Simulation summary

Formula, Symmetry, System, Theory, Remark, Formation energy [eV]
trigonal HfZr2CN2, "P-3m1, No. 164", "neutral V_C center, relative to the pure elements, supercell of 24 atoms", PET-OMat-S (machine-learned potential), -, 1.81
hexagonal TaW2N3, "P-6m2, No. 187", "neutral V_W center, relative to the pure elements, supercell of 24 atoms", GGA-PBEsol, doubtful: it includes the strain energy of another functional's geometry, -1.35
monoclinic In4Al3P5As2, "Cm, No. 8", "neutral V_As center (next to 3 Al and 1 In), relative to the pure elements, supercell of 42 atoms", GGA-PBEsol, -, 3.60
trigonal GeSi4C, "P3m1, No. 156", "neutral V_C center, relative to the pure elements, supercell of 24 atoms", GGA-PBE, -, -1.35
tetragonal Pb2MoWO8, "I-4, No. 82", "neutral V_Pb center (site 2 of 2), relative to the pure elements, supercell of 24 atoms", GGA-PBE, doubtful: it includes the strain energy of another functional's geometry, 5.02
GaAlP2, R3m, "neutral Li interstitial, 32-atom cell, from the pure elements", PBEsol+D3, doubtful: it includes the strain energy of another functional's geometry, 0.21
cubic PdSe2, "Pa-3, No. 205", "neutral V_Pd center, 24-atom cell, Pd-rich growth conditions", GGA-PBEsol, -, 0.87
rutile (TiO2), -, "neutral V_Ti center, 48-atom supercell at -1% equibiaxial strain parallel to (001), O-rich growth conditions", LDA, doubtful: it includes the strain energy of another functional's geometry, 5.42
monoclinic Pt3Ni5Si8, "Pm, No. 6", "neutral Si_i center, relative to the pure elements, supercell of 32 atoms", MACE-MPA-0 (machine-learned potential), -, 2.12
zincblende InP, "F-43m, No. 216", "neutral V_P center, 32-atom cell, P-rich growth conditions", PBEsol+D3(BJ), doubtful: it includes the strain energy of another functional's geometry, 2.57
hexagonal BN, "P-6m2, No. 187", "neutral V_B center (site 1 of 2), 48-atom cell, B-rich growth conditions", SCAN, doubtful: it includes the strain energy of another functional's geometry, 10.19
triclinic MgH2MoO5, "P-1, No. 2", "neutral V_Mo center, relative to the pure elements, supercell of 36 atoms", PET-MAD-S 1.6+D3(BJ) (machine-learned potential), -, 11.86